Calculated properties

Ti4O3N in Pm-3m, O 1s core level, reference: IrO2, in space group 136 by r2SCAN -> binding energy relative to the Fermi level 532.20 eV, XPS chemical shift 2.20 eV, core-level binding energy shift due to initial-state effects 1.76 eV, screening contribution to ΔE_B 0.44 eV